Calculated properties

hexagonal vanadium diboride, substitutional aluminum on the vanadium site, 1 out of 8 by PBEsol -> substitution energy 2.60 eV
CrIrGa2 (Fm-3m), Si substituting for Ga, 1 in 16 by r2SCAN -> length of lattice vector a 6.079 Å, doped-site bond distance d$_{avg}$, averaged over the 8 nearest neighbours 2.568 Å, per-atom volume change ΔV/V$_{0}$ -0.082 %
CuAuAg3 (C2/c) by vdW-DF-C09 (remark: doubtful: the k-mesh, or the interpolation on it, may be too coarse) -> D(E) averaged from about 0.4 eV below to about 0.4 eV above E$_{F}$ 0.265 states/eV per atom
PtPd$_{4}$ (I4/m), (110)-oriented surface, 13.0 Å thick film by r2SCAN -> mean NN distance 2.709 Å, distance between the top and bottom atomic planes of the slab 11.98 Å, minimum interatomic distance 2.662 Å
Ru$_{3}$Rh$_{2}$CoAl$_{6}$ (C2/m), substitutional palladium on the ruthenium site (site 1 of 2), 1 out of 6 by SOGGA -> D(E) averaged from about 0.4 eV below to about 0.4 eV above E$_{F}$ 0.316 states/eV per atom
Mn$_{2}$Fe$_{2}$Co$_{2}$SnSi (P-4m2) by PBEsol -> volume 11.7 Å³/atom
AuInTe$_{2}$ (Pbcn), neutral tellurium antisite on the gold site, pure-element reservoirs, 32-atom supercell by r2SCAN+D3(BJ) (remark: doubtful) -> formation enthalpy 0.59 eV
Y2Cu4SnGe3 (C222), Li substituting for Cu (site 3 of 3), 1 in 12 by HSE06 -> substitution energy -0.05 eV